compound & case & method & remark & lowest removal energy found among the sites, with any ligands supplied by the surface [eV] \\
\hline
3.7 S/nm² adsorbed on the initially bare 4H-SiC (11-20) surface & removal of one surface atom as Si(g), 1.07 nm² cell & r²SCAN+rVV10 & not checked against measurements; an upper bound & 8.48 \\